Within HSE06, MgAlH5 in C2221, #20 is found to have a calculated band gap of 4.39 eV.

NaSi2O4(OH) in C2/m, #12 was studied in r²SCAN, where its energy of formation equals -2.53 eV per atom.